Computed values

- Dy-Ni-Ga compound DyNi2Ga in Pmma: r²SCAN incompressibility 109 GPa
- scandium nickel phosphide (Sc2Ni12P7) in P-6: r²SCAN incompressibility 195 GPa
- niobium germanide (Nb3Ge2) in P4/mbm: r²SCAN+rVV10 incompressibility 191 GPa
- calcium zirconium fluoride (Ca5Zr3F22) in P21212: r²SCAN incompressibility 92 GPa
- Bi4As2S3 in P-3m1: r²SCAN+rVV10 incompressibility 39 GPa
- Ta3Mo5 in Immm: r²SCAN incompressibility 249 GPa
- Cu2CdGeTe2S2 in C2: r²SCAN+rVV10 incompressibility 66 GPa
- radium scandium oxide (Ra3Sc4O9) in R-3m: r²SCAN incompressibility 131 GPa
- platinum gallium boride (Pt3GaB) in Cmcm: r²SCAN incompressibility 205 GPa
- scandium iridium oxide (ScIrO4) in P2/c: r²SCAN incompressibility 194 GPa
- titanium niobium aluminum carbide (TiNb3Al2C2) in P3m1: r²SCAN incompressibility 176 GPa
- CaPbZr2O6 in Pmc21: r²SCAN incompressibility 115 GPa
- zinc beryllium selenide (Zn3BeSe4) in R3m: r²SCAN incompressibility 68 GPa
- Mn3(SeO3)4 in P21/c: r²SCAN+U+rVV10 incompressibility 37 GPa
- MnPtTeO6 in P-31c: r²SCAN+U incompressibility 134 GPa
- copper mercury aluminum telluride (CuHg2AlTe4) in Pmn21: r²SCAN+rVV10 incompressibility 49 GPa
- lanthanum silicide (La5Si3) in I4/mcm: r²SCAN incompressibility 54 GPa
- Sc-Ti-Re compound Sc2TiRe3 in R-3m: r²SCAN incompressibility 192 GPa
- CsTe4Se2 in P1: r²SCAN+rVV10 incompressibility 14 GPa
- Cs2MgSnTe4 in I-42m: r²SCAN incompressibility 16 GPa
- Sc3N2S in P63/mmc: r²SCAN+rVV10 incompressibility 170 GPa
- Bi2TeS2 in R-3m: r²SCAN+rVV10 incompressibility 34 GPa
- Ca-Mg-Bi compound CaMgBi2 in P4/nmm: r²SCAN+rVV10 incompressibility 37 GPa
- lithium magnesium arsenide (LiMgAs) in F-43m: r²SCAN incompressibility 51 GPa